Ta3SeCl7 (P3m1) by r2SCAN+rVV10 shifted to the HSE06 gap -> refractive index at 589 nm (across c) 2.13, refractive index at 589 nm (along c) 2.41
Ca3Pt4Si4 (Immm) by r2SCAN meta-GGA -> volume 19 Å³ per atom
BaBiF6 (P42/mcm) by r2SCAN meta-GGA -> mean Bader charge (Ba) 1.77 e, mean Bader charge (Bi) 2.58 e, mean Bader charge (F) -0.73 e
CaMn2As2 (P-3m1) by r2SCAN shifted to the HSE06 gap -> refractive index at 589 nm (across c) 3.55, refractive index at 589 nm (along c) 3.69
Ti2CN (P4/mmm) by r2SCAN meta-GGA -> resistivity times mean free path along worst axis 9.58 ×10⁻¹⁶ Ω m²
Cs4Sb2S5 (Cm) by r2SCAN+rVV10 shifted to the HSE06 gap -> refractive index at 589 nm (at 7° from a) 2.02, refractive index at 589 nm (nearly perpendicular to the ab plane) 2.15, refractive index at 589 nm (along b) 2.17
MnFe5Ge3 (P-31m) by r2SCAN meta-GGA -> electrons per atom (filled shells, Ge 4p) 3.2, band centre from the Fermi level (filled shells, Ge 4p) -4.52 eV
BaVP (P4/nmm) by r2SCAN+rVV10 -> plasma frequency 1.12 eV, rms Fermi velocity 3.00 ×10⁵ m/s, resistivity times mean free path 125 ×10⁻¹⁶ Ω m², lowest plasma frequency 0.77 eV, highest plasma frequency 1.25 eV, resistivity times mean free path along best axis 100 ×10⁻¹⁶ Ω m²
Ca2AuAl3 (P63/mmc) by r2SCAN meta-GGA -> reflectance (450 nm) 57 %, reflectance (550 nm) 57 %, reflectance (633 nm) 56 %, reflectance (650 nm) 56 %
C8H12FN7O3 (P-1) by r2SCAN+rVV10 -> distance to the next valence band 0.00 eV
Sr3VN3 (Cmcm) by r2SCAN shifted to the HSE06 gap -> theoretical onset above band gap 0.41 eV, onset of direct absorption at 10 per μm 2.33 eV, direct absorption at 589 nm 0.00 per μm, efficiency of an ideal solar cell 0.5 μm thick by direct absorption 13.8 %
Nb3W2Mo (Cmmm) by r2SCAN meta-GGA -> colour CIELAB (L*) 78, colour CIELAB (a*) 2, colour CIELAB (b*) -1, colour CIELAB (C*) 2